Computed values

PBEsol+DMFT predicts that a neutral Ge-site vacancy (v<sub>Ge</sub>) in V<sub>6</sub>Ge<sub>2</sub>P (space group P31m, trigonal) (periodic cell with 27 atoms) has a largest lasting moment of a d shell in the paramagnet of 0.310 μB and a largest instantaneous moment of a d shell of 1.934 μB.